Computed values

BaPdO3 (space group P63mc)
functional: PBEsol
remark: doubtful
hole mass (harmonic mean over directions): 3.154 m_e

cubic Ba2AlNbO6 (space group Fm-3m)
functional: LDA
hole mass (harmonic mean over directions): 1.149 m_e
shear modulus (Hill average): 112.8 GPa
Young's modulus (Hill average): 281.9 GPa
elastic constant C11: 298.8 GPa
elastic constant C12: 131.5 GPa
elastic constant C44: 137.8 GPa

tetragonal Cd5OTe4 (space group I-4m2)
functional: r2SCAN+D3(BJ)
hole mass (harmonic mean over directions): 0.674 m_e

tetragonal Mg2Pb2SeTe3 (space group P-4m2)
functional: r2SCAN+rVV10
hole mass (harmonic mean over directions): 0.920 m_e